Computed values

gaseous HfI, name: hafnium monoiodide by B2GP-PLYP-D3(BJ)//ωB97X-D3(BJ) (remark: not checked against measurements; spin-contaminated; probably a little low, as the bonds to iodine come out too short) → vertical electron affinity 0.66 eV, anion vertical detachment energy 0.86 eV
carbon-doped oxide (SiCOH) with one CH3 per Si (amorphous Si22C22O33H66 model), one Xe atom, bottleneck geometry for a single cell: centre to nearest atom of the empty glass 0.87 Å, shortest guest–glass separation Xe···H 2.90 Å by transition-state theory on r2SCAN+rVV10 (remark: not checked against measurements; the glass is a bond-switching model; a lower path may be missing; uncertain by an order of magnitude or more; a real film may be far more permeable) → log10 of the permeability in mol/(m s Pa) (that cell's, dilute gas, 25 °C) -21.9, log10 of the permeability in mol/(m s Pa) (that cell's, dilute gas, 200 °C) -19.1, log10 of the permeability in mol/(m s Pa) (that cell's, dilute gas, 400 °C) -17.6